Calculated properties

Calculations on TaFe4Al3(110) (P4/mmm, no. 123) (8.3 Å film) with DFT-HSE06 yield a WF of 4.59 eV.
Calculations on a (10-10)-oriented slab of LuAgSn (about 8 Å thick, with Au for the outermost Ag) with DFT-HSE06 yield a WF of 4.72 eV.
Calculations on ScPd4As2(001) (P42/mnm, no. 136) (6.0 Å film) with DFT-PBEsol yield a WF of 4.47 eV.
With SOGGA, we obtain for YPt2In(010) (P21/m, no. 11) (8.7 Å film) a WF of 4.12 eV.
Calculations on Hf2TaNbGe2(001) (Immm, no. 71) (7.3 Å film) with N12 yield a WF of 3.02 eV.
With optB86b-vdW, we obtain for a 2D slab of PtV2S6 a WF of 5.66 eV.
Calculations on Sc4Zn3Al(11-20) (R-3m, no. 166) (7.0 Å film) with DFT-r2SCAN yield a WF of 4.00 eV.
Calculations on HfNb2P(010) (Cmcm, no. 63) (14.7 Å film) with TM yield a WF of 3.85 eV.